DFT results

| compound | symmetry | theory | energy of formation [eV/atom] |
|---|---|---|---|
| ThCo3 | C2/m, #12 | r2SCAN meta-GGA | -0.05 |
| CsW2P2 | I4/mmm | GGA-PBE | -0.26 |